Computed values

Formula	System	Method	Remark	Result
low-density a-InGaZnO₄ (ρ = 5.24 g/cm³)	nearest metal to an H on metal at interstitial H (charge -1)	HSE06 ΔSCF on r2SCAN geometries	not checked against measurements; a learned potential made the glass; most sites probably have a lower form	Ga 2p ΔBE spread (1σ over the 10 selected sites that are Ga) 0.27 eV
amorphous SiO₂ film surface with an areal OH density of 4.1/nm²	reaction O-H* + Ru(tmm)(CO)3 → O-Ru(CO)3(tmm·H)* (Ru(tmm)(CO)3 = tricarbonyl(trimethylenemethane)ruthenium) at a full inhibitor layer of acetic acid (bound by AcOH + OH* → C2H3O2* + H2O; 3.4 per nm²), 1.45 nm² supercell, gas pressure 10 Pa	transition-state theory on r2SCAN+rVV10	not checked against measurements; an unconfirmed saddle; one patch of a glass that a learned potential made; the product can fall back, so it assumes a further step that takes 1 s; the slab has a lower form; with estimated vibrations	log10 of the site-normalised net rate (s⁻¹) at 150 °C, parallel reactions not considered -24.4; log10 of the site-normalised net rate (s⁻¹) at 250 °C, parallel reactions not considered -22.5; log10 of the site-normalised net rate (s⁻¹) at 350 °C, parallel reactions not considered -21.2